Task: estimate the GGA-PBE result for W2TaSi6 in C2/m, no. 12.
Answer: mean distance from the Ta site to its 10 nearest neighbours 2.669 Å

Q: What does GGA-PBEsol give for W2Ta2GeSi7 in Pm, no. 6?
A: The mean distance from the Ta site to its 10 nearest neighbours is 2.669 Å.

Task: estimate the GGA-PBEsol result for TaW4Ge3Si7 in Cm, no. 8.
Answer: mean distance from the Ta site to its 10 nearest neighbours 2.658 Å